Computed values

Within r2SCAN+rVV10, the GaSe(0001) [P6₃/mmc]/rhombohedral Ge₄As₂Te₇(0001) interface is found to have a work of separation of 0.235 J m⁻², a minimum distance across the interface d_min of 3.73 Å and an interface dipole potential step ΔV of -0.0332 eV. Within r2SCAN+rVV10, monolayer WSi₂N₄ supported on Ag(110) is found to have an unrelaxed separation energy per unit area of 0.422 J m⁻², an interfacial spacing of 2.92 Å, a contact work function of 4.20 eV and a sheet-induced vacuum level shift of -0.809 eV. monolayer MoTe₂ stacked on monolayer In2Se3-up was studied in HSE06 with r2SCAN's spin-orbit shift (remark: unreliable, as it has next to no gap), where its computed band gap E_g of In₂Se₃-up equals 1.50 eV and its computed band gap E_g of MoTe₂ equals 1.37 eV. Within HSE06 + SOC, the junction between Al₀.₅Ga₀.₅As₀.₆₂₅Sb₀.₃₇₅ and InP, pseudomorphic on InP(001) is found to have an E_c(InP) - E_c(Al₀.₅Ga₀.₅As₀.₆₂₅Sb₀.₃₇₅) of -0.584 eV, an E_v(Al₀.₅Ga₀.₅As₀.₆₂₅Sb₀.₃₇₅) - E_v(InP) of 0.580 eV, a computed band gap E_g of Al₀.₅Ga₀.₅As₀.₆₂₅Sb₀.₃₇₅ of 1.39 eV and a computed band gap E_g of InP of 1.38 eV. Mo(110) in contact with La₂O₃(0001) was studied in r2SCAN+rVV10 with HSE06 band edges, where its n-type SBH equals 1.07 eV. Within r2SCAN+rVV10 with HSE06 band edges, the tetragonal CsAgO(100)/orthorhombic LaYO₃(110) heterojunction is found to have an E_v(CsAgO) - E_v(LaYO₃) of 0.794 eV and an E_c(CsAgO) - E_c(LaYO₃) of -2.83 eV. Cu(111) in contact with LaScO₃(100) was studied in r2SCAN+rVV10 with HSE06 band edges, where its n-type SBH equals 2.48 eV. the tetragonal TmOI(001)/α-SrTa₂O₆(100) heterojunction, fit 2 was studied in r2SCAN+rVV10 with HSE06 band edges (remark: 4f levels left out), where its E_v(TmOI) - E_v(SrTa₂O₆) equals 1.46 eV and its E_c(TmOI) - E_c(SrTa₂O₆) equals 0.671 eV. Within HSE06 + SOC, the junction between CdₓMg₁₋ₓSe (x = 0.0625) and InP, pseudomorphic on InP(110) (remark: this method failed a lab check: barrier for electrons) is found to have an E_c(InP) - E_c(Cd₀.₀₆₂₅Mg₀.₉₃₇₅Se) of -0.677 eV. the hexagonal Mg(0001)/rhombohedral NaScO₂(0001) interface was studied in r2SCAN+rVV10 (remark: this method failed a lab check: work of separation), where its work of separation equals 0.299 J m⁻². Within r2SCAN+rVV10, Pb(111) in contact with tetragonal zirconia-structured ZrO₂(101) is found to have an interfacial separation of 2.83 Å. Within r2SCAN+rVV10, the cubic TiC(100)/hexagonal Mg(101̄1) interface is found to have a work of separation of 2.15 J m⁻², a minimum distance across the interface d_min of 2.15 Å and a work function of TiC minus that of Mg of 0.748 eV.